Q: What does PW91 give for ScIn3Ga2Al2O12 in R3 (remark: doubtful: it includes the strain energy of another functional's geometry)?
A: The formation energy from the elements is -2.24 eV atom⁻¹.

Q: What does DFT-PBEsol give for neutral interstitial N (N_i) in HfTi2N3 in I4/mmm (30-atom supercell, referenced to the pure elements)?
A: The defect formation energy is 2.84 eV.

Task: estimate the optB88-vdW result for MoSSe in P-3m1.
Answer: computed lowest direct bandgap 1.588 eV

Task: estimate the DFT (LDA) result for Al3P2As in I-4m2.
Answer: a-axis lattice constant 3.891 Å and lattice constant c 16.50 Å